First-principles data

| Formula | Symmetry | Case | Theory | Remark | Density of states within about 0.2 eV of the Fermi level [states/eV per atom] |
|---|---|---|---|---|---|
| tetragonal Mo1 Ti5 Zn4 | P4/mmm | (110) surface plane, 4.5 Å film | r²SCAN | - | 1.253 |
| Ta3W2Mo3 | Immm | (100) surface, 6.4 Å film | GGA-PBEsol | doubtful: the cells may differ in a second way, such as a distortion that only some of them made, so their differences needn't come from the stated change | 1.191 |
| cubic Mo1 Nb1 | Fd-3m | (001) surface plane, 12.8 Å film | HISS | - | 0.736 |
| hexagonal Bi2 P1 Ti6 | P-62m | (10-10) surface plane, 18.8 Å film | AM05 | - | 0.975 |